Simulation summary

When BaAuIn [P-6m2, hexagonal] is calculated with SG4, the bulk resistivity × MFP, basal plane is 16.75 10⁻¹⁶ Ω m² and the (ρλ)_c is 14.37 10⁻¹⁶ Ω m². We ran DFT-PBEsol on TiVGe [I4/mmm] and found that its bulk resistivity × MFP, basal plane is 13.22 10⁻¹⁶ Ω m², its (ρλ)_c is 15.64 10⁻¹⁶ Ω m² and its VRH Poisson's ratio is 0.327.